Calculated properties

a tetragonal LaPdAuGe2(1 0 0) slab (space group No. 129) (4.4 Å film) was studied in HSE12 (remark: doubtful: it includes the strain energy of another functional's geometry), where its surface energy per unit area equals 1.11 J/m2.